{"formula": "ZrNb2C3", "sg": "Immm", "case": "(010) surface, 4.5 Å film", "xc": "optB88-vdW", "DOS within ~0.2 eV of EF [states/eV per atom]": 0.424}
{"formula": "(010) LaSc2Ga4 surface", "sg": "Immm", "case": "8.3 Å thick film", "xc": "HSE06", "DOS within ~0.2 eV of EF [states/eV per atom]": 0.668}
{"formula": "(001) Nb6Mn5Ru surface", "sg": "Immm", "case": "12.9 Å thick film", "xc": "PBEsol", "DOS within ~0.2 eV of EF [states/eV per atom]": 0.758}
{"formula": "(110) W2Pt3Pd surface", "sg": "Pmm2", "case": "4.5 Å thick film", "xc": "HSE06", "DOS within ~0.2 eV of EF [states/eV per atom]": 0.593}
{"formula": "Au2Sn2Sb", "sg": "Cmc21", "case": "(010) surface, 6.3 Å film", "xc": "HSE06", "remark": "doubtful", "DOS within ~0.2 eV of EF [states/eV per atom]": 0.437}
{"formula": "VCrIrSi", "sg": "F-43m", "xc": "vdW-DF-C09", "DOS within ~0.2 eV of EF [states/eV per atom]": 0.418, "mean Fermi speed [10⁵ m/s]": 2.447}
{"formula": "NiCu", "sg": "C2/m", "case": "(001) surface, 11.5 Å film", "xc": "PBEsol", "DOS within ~0.2 eV of EF [states/eV per atom]": 1.187, "DOS spin polarization near EF [%]": -24.71, "max. atomic spin moment ms [Bohr magnetons]": 0.257}
{"formula": "Sb2CrS6", "sg": "C2/m", "xc": "rVV10", "DOS within ~0.2 eV of EF [states/eV per atom]": 0.364, "DOS spin polarization near EF [%]": -32.63, "GH [GPa]": 20.71, "VRH Young's modulus [GPa]": 52.50, "max. atomic spin moment ms [Bohr magnetons]": 2.470, "Poisson's ratio (Voigt–Reuss–Hill average)": 0.268}
{"formula": "(10-10) HfAuAl surface", "sg": "P-62m", "case": "5.8 Å thick film", "xc": "HSE06", "DOS within ~0.2 eV of EF [states/eV per atom]": 0.730}
{"formula": "(100) ErPdAsP surface", "sg": "P4/nmm", "case": "3.9 Å thick film", "xc": "GAM", "remark": "doubtful", "DOS within ~0.2 eV of EF [states/eV per atom]": 3.495}
{"formula": "(110) Nb3Cu2 surface", "sg": "I4/mmm", "case": "9.2 Å thick film", "xc": "MVS", "DOS within ~0.2 eV of EF [states/eV per atom]": 0.727}
{"formula": "(100) CoPd3Ni4 surface", "sg": "I4/mmm", "case": "9.2 Å thick film", "xc": "r²SCAN", "DOS within ~0.2 eV of EF [states/eV per atom]": 1.022, "DOS spin polarization near EF [%]": -72.80, "max. atomic spin moment ms [Bohr magnetons]": 2.192}